{"compound": "Bi24V2O41", "space_group": "P222", "system": "F on the O site", "method": "derived from HSE06, and from the study of a defect (r2SCAN, against HSE06's band edges)", "formation energy of the donor in its ionized state for EF at the bottom of the conduction band [eV]": 1.82}